Calculated properties

Q: What does r²SCAN+rVV10 give for SnN2S2 (C2/m)?
A: The theoretical least direct gap with spin-orbit coupling is 2.23 eV.

Q: What does r2SCAN give for Ba2Pd6SiSb (R-3m)?
A: The states at the Fermi level is 0.42 per eV per atom.

Q: What does r2SCAN give for La4Y3In4 (Immm)?
A: The shear modulus is 24.5 GPa, the Young's modulus is 62.9 GPa, the Poisson ratio is 0.28, the density is 6.17 g/cm³, the hydrostatic bulk modulus is 47.4 GPa and the universal anisotropy index is 0.31.

Q: What does r2SCAN give for YMg5Rh6 (Cmmm)?
A: The width of hyperbolic range is 0.00 eV and the mean interband ε2 from 800 to 2500 nm is 29.

Task: estimate the r2SCAN result for Cs3K2TlF6 (C2/m).
Answer: hole mass (along b) 1.5 m_e and hole mass (along c) 7.9 m_e

Q: What does HSE06 give for LaCoB5O10 (P21/c)?
A: The theoretical band gap is 5.1 eV.

Task: estimate the r2SCAN result for YCo5Ge3 (Cmcm).
Answer: nearest neighbours (Co–Ge) 2.27 Å, nearest neighbours (Co–Co) 2.35 Å and nearest neighbours (Y–Ge) 3.03 Å

Q: What does r2SCAN give for FeTiTe3 (P21/m)?
A: The Curie Weiss temperature is -269 K.